First-principles data

crystal, space group, case, method, remark, result
orthorhombic Ta₃CdN, Cmcm, -, PBEsol, -, DOS within ~0.2 eV of EF 0.412 states/eV per atom; Hill shear modulus 89.05 GPa; Hill-averaged Young's modulus 233.4 GPa; Poisson's ratio (Hill) 0.310; longitudinal acoustic velocity (polycrystalline average) 4.726 km s⁻¹; transverse wave speed cT in a polycrystalline solid 2.478 km s⁻¹
rhombohedral Al₂Ga₂BP₅, R3m, ordered R3m structure with 0% unlike-atom pairs, HSE06, -, calculated bandgap 1.59 eV
orthorhombic AlB₄Sb₅, Imm2, -, r²SCAN, -, enthalpy of formation 0.31 eV/atom
VBAsO, P4/nmm, -, TM, -, net magnetization 0.66 μ_B/atom
monoclinic ordered Sc₀.₆₂₅Ga₀.₃₇₅N, P2/m, -, PBEsol, -, enthalpy of formation -1.33 eV/atom
HfNb6P4, P-6m2, -, LDA, doubtful: it includes the strain energy of another functional's geometry, enthalpy of formation -0.88 eV/atom
orthorhombic CH₄N₂Se, Pmc2₁, +3.6% shear deformation between [100] and [001], HISS, -, calculated smallest direct gap 4.482 eV; directional harmonic mean hole mass ⟨1/mh*⟩⁻¹ 1.114 m_0
monoclinic Fe₃Rh₂PtNi₂, Cm, -, PET-OMat-S (machine-learned potential), -, V/N 12.8 A^3/atom